Computed values

r2SCAN predicts that Be₂CaGeSi [I4mm, tetragonal] (spin-paired calculation) has a computed band gap of 0.0 eV. HSE06+D3 predicts that AuLiS [Cmme, orthorhombic] has a computed band gap of 1.9 eV.